Simulation summary

[hybrid DFT (HSE06)] VMnGa in I4mm, tetragonal, neutral vanadium on the Ga site, periodic cell with 27 atoms: electronic density of states near the Fermi level (within about 0.4 eV) = 0.462 states/eV per atom
[DFT (r2SCAN)] AgCu15Al4 in P4/mmm, tetragonal: electronic density of states near the Fermi level (within about 0.4 eV) = 0.300 states/eV per atom